formula & space group & case & experimental value & method & remark & result \\
\hline
Zr2Mo2C3(11-20) & #160 & film thickness 7.9 Å & - & r²SCAN & - & average distance from each atom to its closest neighbor 2.088 Å; film thickness (nucleus to nucleus) 6.621 Å; shortest interatomic distance 1.970 Å \\
LiCN & Pnma & - & formation enthalpy -121 kJ/mol, or -0.418 eV/atom & LDA & doubtful: it includes the strain energy of another functional's geometry & formation energy -0.2 eV atom⁻¹ \\
diiron silicide & #164 & Sb(Si) center, dopant: Sb, 8.33% & - & r²SCAN & doubtful & cell length a 3.940 Å; unit cell dimension c 4.879 Å; average nearest-neighbor distance at the 8-coordinate dopant site 2.492 Å; volume change per atom 3.087 % \\
Sr2Pd3AgBi4 & P-4m2 & neutral O interstitial, 30-atom cell, from the pure elements & - & vdW-DF2 & doubtful: it includes the strain energy of another functional's geometry & defect formation enthalpy ΔH_f -1.9 eV \\
ZrSnS2Te2 & #6 & freestanding sheet, 5L & - & r²SCAN & - & DOS near E_F (about ±0.2 eV) 0.248 states/eV per atom \\
Hf10Zn4AlGa & Cmmm & - & - & r2SCAN+rVV10 & - & DOS near E_F (about ±0.4 eV) 0.754 states/eV per atom; mixing enthalpy with respect to I4/mmm Hf5Zn2Al and I4/mmm Hf5Zn2Ga 0.546 meV/atom \\
Rb2CaBr4 & C2/m & - & - & HSE06 & - & computed electronic band gap 5.3 eV \\
platinum monoboride & - & thin (11-20)-oriented layer, ≈9 Å thick, Pt → Ag substitution at the outermost Pt sites & - & PBEsol & - & E_vac − E_F 4.1 eV \\